Calculations on the (1 0 1) surface plane of monoclinic Ga$_{24}$Ge$_5$O$_{46}$(CO$_2$) (P2/m) with r²SCAN yield a VBM depth below vacuum of 7.66 eV.
With r2SCAN+rVV10, we obtain for spinel magnesium scandium selenide a crystal density of 4.14 g/cm^3, an energy relative to competing phases of 1 meV atom⁻¹ and an E$_{coh}$ of 4.84 eV atom⁻¹.
Calculations on trigonal AgBi$_2$ (P31m) with r2SCAN+D4 yield a cell volume per atom of 27.0 Å^3/atom.
With r2SCAN+rVV10, we obtain for the (21-30) surface plane of hexagonal Na$_3$Ca$_3$AlSb$_4$ (P6$_3$mc) a surface energy of 0.57 J m⁻².
Calculations on triclinic Ca$_7$Pd$_8$ScTe$_8$O$_{48}$ (P1) with r2SCANh (remark: the magnetic order is undecided) yield a magnetic moment per atom of 0.01 μB per atom.
With HSE06+D3, we obtain for rhombohedral HgInPSe (R3m) a cell volume per atom of 26.2 Å^3/atom.
With r²SCAN, we obtain for the (10-10) surface plane of hexagonal RaSn$_3$O$_4$ (P-62c) a surface energy of 0.37 J m⁻².
Calculations on trigonal Ti$_2$W (P-3m1) with r²SCAN yield a max. atomic moment of 0.44 Bohr magnetons, a volume magnetization μ$_{0M}$ of 0.00 T, an unsigned degree of spin polarisation at E$_F$ of 0.00 % and an energy advantage of parallel spin alignment over the best alternative arrangement of -10 meV per magnetic atom.
Calculations on orthorhombic Ba$_2$CuO$_3$ (Immm) with r2SCAN+U yield a cell volume per atom of 17.1 Å^3/atom.
With HSE06, we obtain for monoclinic Cu$_2$ZnSiSe$_3$S (Cm) a valence-band N$_v$*K* at the HSE06 level of 1.2, a minimum effective mass of holes over all directions at the HSE06 level of 0.35 m₀, a largest principal hole effective mass (HSE06) of 1.95 m₀, a HSE06 minimum direct VB1–VB2 splitting near the VBM of 0.06 eV, an assured valence-band Fermi surface complexity factor N$_v$*K* from HSE06 of 1.2 and an assured DOS mass m$_d$* for holes from HSE06 of 0.72 m₀.
Calculations on rhombohedral KLi$_6$TaO$_6$ (R-3m) with r2SCAN+rVV10 yield a formation energy of -2.42 eV atom⁻¹.
Calculations on orthorhombic ScPdZn (Cmcm) with r²SCAN yield a bulk modulus K of 114 GPa.